Computed values

compound  case  method  remark  log10 of the forward rate constant in s⁻¹ (200 °C)  log10 of the forward rate constant in s⁻¹ (300 °C)  log10 of the forward rate constant in s⁻¹ (400 °C)  log10 of the backward rate constant in s⁻¹ (300 °C, per site at unit coverages)  log10 of the reaction probability per collision from the gas (300 °C, if the layer doesn't block it)
reaction SiH2Cl2* → SiH2Cl* + Cl* on Si-terminated PtSi(011) (axes b < a < c) precovered with 3.8 CH2CHCH2 per nm²  1.58 nm² cell  harmonic transition-state theory on rev-vdW-DF2  this method missed its lab check on clean surfaces' barriers; the barrier may be too high, as the path starts above the reactants' lowest state; the layer rearranges into a higher form than its reference, and a lower one may exist  0.0  2.0  3.4  -2.9  -10.4